With DFT (PBEsol), we obtain for the band of the O-H stretch of weakly hydrogen-bonded OH bonded to Hf and Si (one mode per cell) at the reacting site after the step O-HfI3* + NH3 → O-HfI2(NH2)* + HI (earlier: HfI4 binds at O-H and loses I as HI) on α-cristobalite SiO₂(101) with a single-silanol density of 4.9 nm⁻² (cell area 1.6 nm²) (remark: such values missed their lab check in r2SCAN+rVV10; another conformer than in r2SCAN+rVV10; the product may have lower forms) a harm. freq. of 3472 cm-1.